reaction Ir(C2H4)2(acac)* → Ir(C2H4)2* + acac* on Ir(111) precovered with 7.4 Si per nm², 1.61 nm² cell, acac: acetylacetonate by harmonic transition-state theory on optB88-vdW//rev-vdW-DF2 (remark: the same calculation in rev-vdW-DF2 missed its lab check on clean surfaces' barriers; may be too fast, as any rise to the separated fragments isn't counted) => log10 of the forward rate constant in s⁻¹ at 200 °C 9.2, log10 of the forward rate constant in s⁻¹ at 300 °C 9.8, log10 of the forward rate constant in s⁻¹ at 400 °C 10.2, log10 of the fraction of gas-phase collisions with the surface that lead to reaction at 300 °C 0.0
layer of atomic H on the Mo/Si-terminated tetragonal MoSi2(110) surface, hydrogen coverage 9.3 nm⁻² by BEEF-vdW on rescaled rev-vdW-DF2 geometries (remark: the same calculation in rev-vdW-DF2 missed its lab check on pure metals; metastable, as a structure with two adatoms bonded lies lower) => mean adsorption energy per H atom relative to gaseous ½ H2, negative if exothermic -0.13 eV
the reaction HCHO* → CH2* + O* on Mo(110) precovered with 2.9 (CH3)3CN per nm², 1.75 nm² cell by harmonic transition-state theory on r2SCAN+rVV10//rev-vdW-DF2 (remark: the same calculation in rev-vdW-DF2 missed its lab check on clean surfaces' barriers; any barrier to entering the layer is left out) => log10 of the probability of reaction per impinging gas molecule at 300 °C, provided the layer does not block it 0.0
low-cristobalite SiO2(101) (single-silanol coverage: 4.9 nm⁻²), band of the rock of CH3 bonded to N (the 2nd highest in wavenumber of 3 such; 3 modes per cell) at the reacting site after the step Ge-O-H* + Hf(NMe2)4 → Ge-O-Hf(NMe2)3* + HNMe2 (earlier: GeCl4 binds at O-H and loses Cl as HCl, then H2O replaces the grafted group's Cl with OH, releasing HCl (three times)), A_cell = 1.6 nm² by rev-vdW-DF2 (remark: such values missed their lab check in r2SCAN+rVV10; the product may have lower forms) => ω_harm (intensity-weighted mean) 1117 cm-1
V_As near the Al2O3/As-terminated GaAs(001) interface, 0.7 Å from interface 1 toward the GaAs bulk, top As-terminated (001) GaAs/Al2O3 boundary, bonds to 2 Al + 2 Ga by hybrid DFT (HSE06) (remark: one site in one model; includes a wider rearrangement of the stack; the defect moves or rebonds away from this site; the carrier is trapped on other atoms nearby; this method missed its lab check) => U_eff = E(q+1) + E(q−1) − 2E(q) at q = -1 1.20 eV
ordered Hf0.5Zr0.5O2 (Pc), fluorine–tungsten defect pair (F_O–W_Hf), polar orthorhombic phase, Hf and Zr in alternate (001) planes, charge 0, spin 3/2, on the O site with 2 Hf and 1 Zr at a mean 2.11 Å, about C1 symmetry, nucleus: O with 2 Zr at 2.12 to 2.25 Å, 1 W at 2.16 Å and 1 Hf at 2.23 Å, 2.16 Å from the atom with the most spin by hybrid DFT (HSE06) => isotropic ¹⁷O hyperfine constant A_iso -2.64 MHz, A_dip(¹⁷O) (A∥ = A_iso + 2A_dip) 1.67 MHz, ¹⁷O quadrupole coupling constant -1.53 MHz, EFG asymmetry (Vxx − Vyy)/Vzz 0.69, Voronoi spin population of the atom 0.081 electrons, Ns↑ − Ns↓ in the atom's PAW sphere 0.001 electrons
bare Rh(111), surface Rh atom (bonded to 9 Rh, and to Mo of the adsorbate; 0.1 Å below the adsorbate-free surface's top heavy atom) beside intact adsorbed MoCl5, coverage 1.01 per nm² by r2SCAN+rVV10 (remark: includes a rearrangement of the slab) => shortest Rh–Rh bond length 2.60 Å, maximum bond distance r_max(Rh–Rh) 2.74 Å, Rh–Mo bond length to the adsorbate 2.42 Å
*Al(CH3)3 + *RuF5 → *Al(CH3)3F + *RuF4 on the mixed Al/Ru-terminated RuAl(110) surface by optB88-vdW//rev-vdW-DF2 (remark: the same calculation in rev-vdW-DF2 missed its lab check; only an estimate, as no saddle converged) => activation energy relative to the separately adsorbed reactants 0.89 eV
interstitial H in the HfO2/Si(001) interface region, amorphous HfO2 against the lower Si(001) face, interface 2, 0.6 Å into the HfO2, with 1 O bond(s) at charge +1 and 1 Si bond(s) at charge -1 by TASK (remark: one site in one model; the same calculation in HSE06 missed its lab check) => +1/-1 trap level above the silicon valence band edge 0.45 eV
F_i near the a-HfO2/a-InGaZn4O7 interface, distance to interface 1 = 1.9 Å, in a-HfO2, CN(Hf) = 3 at q = +1, CN(Hf) = 4 at q = -1 by TASK (remark: one site in one model; the glass itself may hold the carrier; includes a wider rearrangement of the stack; involves a charge at which the stack's own anions bond to each other; the defect moves or rebonds away from this site; the same calculation in HSE06 missed its lab check) => E(+1/-1) − EV, with EV of amorphous InGaZn4O7 0.26 eV
amorphous In-Ga-Zn oxide (In:Ga:Zn = 1:2:1), In atom (neighbours O at 2.18, 2.19, 2.19, 2.22, 2.23 and 2.23 Å; nearest metal Ga at 3.12 Å; 3.92 Å from the defect) at an O vacancy with one H 3.8 Å away (charge 0; as H on metal; the missing O was bonded to 1 In and 2 Ga; the metals nearest to the vacant site are In at 1.5 Å, Ga at 1.8 Å, Zn at 2.3 Å, Ga at 2.8 Å and Zn at 3.7 Å) by DFT (r2SCAN) (remark: a learned potential made the glass; this form is never the stable one in HSE06) => Ns↑ − Ns↓ in the atom's PAW sphere -0.001 electrons, p component of the local spin magnetization in the PAW sphere -0.001 electrons, spin-up minus spin-down d occupation in the atom's PAW sphere 0.000 electrons
o-Hf0.5Zr0.5O2(100)/a-SiO2 heterostructure, Zr atom (bonded to 6 O at 2.05 to 2.22 Å and 1 Cl at 2.40 Å; bonded to the added Cl; 1.7 Å into the orthorhombic Hf0.5Zr0.5O2 from the interface) at an O vacancy with added Cl (charge +1; 0.6 Å into the orthorhombic Hf0.5Zr0.5O2 from the interface) in a stack by r2SCAN ΔSCF on HSE06 geometries (remark: atoms' shifts narrowly missed their lab check; one small model of the interface; the alloy is an ordered stand-in) => defect-induced shift in the Zr 3d binding energy of the same atom 0.42 eV
gaseous Fe(chd)(CO)2, name: dicarbonyl(1,3-cyclohexadiene)iron by G0W0@ωB97X-D3(BJ)//ωB97X-D3(BJ) (remark: not checked against measurements; a ground state's spin is unsure) => ionization energy of occupied level 7, counted from the highest, degenerate levels grouped 11.9 eV, ionization energy of occupied level 8, counted from the highest, degenerate levels grouped 12.7 eV, ionization energy of occupied level 9, counted from the highest, degenerate levels grouped 13.8 eV, ionization energy of occupied level 10, counted from the highest, degenerate levels grouped 14.3 eV, ionization energy of occupied level 11, counted from the highest, degenerate levels grouped 14.4 eV, ionization energy of occupied level 12, counted from the highest, degenerate levels grouped 14.9 eV
gaseous RuH2(PF3)4, name: dihydridotetrakis(trifluorophosphine)ruthenium by binary-encounter-Bethe (BEB) theory on Hartree-Fock orbitals with an ωB97M-V threshold (remark: not checked against measurements) => electron collisional ionisation rate coefficient in a Maxwellian plasma with kT_e = 2 eV 1.7e-16 m³/s, electron collisional ionisation rate coefficient in a Maxwellian plasma with kT_e = 3 eV 1.7e-15 m³/s
amorphous In-Ga mixed oxide with a molar In-to-Ga ratio of 3:1, In atom (bonded to 5 O; to 6 O without the defect; 2.82 Å from the defect) at interstitial H (charge -1; as a hydroxyl; nearest metals In at 2.4 Å, In at 2.6 Å, In at 2.8 Å, In at 2.8 Å and In at 3.5 Å) by DFT (r2SCAN) (remark: not checked against measurements; a learned potential made the glass; it may ionize in a larger cell; metals trap two of the electrons, and in HSE06 such forms are almost never as stable as charge +1; includes a lasting rearrangement of the glass; without the cell's charged background, about 0.2 eV higher per unit of positive charge; with the core hole its sign may differ) => In 1s BE shift (initial state only) vs. mean In BE of the defect-free film -0.13 eV, defect-induced initial-state shift in the In 1s binding energy of the same atom -0.12 eV
β-N4Si3 (P63/m), germanium–germanium defect pair (Ge_Si–Ge_Si), charge -1, spin 1/2, about C1 symmetry, nucleus: N with 2 Si at 1.65 to 1.68 Å and 1 Ge at 1.91 Å, 1.91 Å from the atom with the most spin by hybrid DFT (HSE06) (remark: this charge is never the stable one) => a_iso(¹⁴N) 86.6 MHz, ¹⁴N anisotropic hyperfine constant b (A∥ = a + 2b) 7.03 MHz, CQ(¹⁴N) -1.88 MHz, EFG asymmetry (Vxx − Vyy)/Vzz 0.20, Voronoi spin population of the atom 0.162 electrons, Ns↑ − Ns↓ in the atom's PAW sphere 0.028 electrons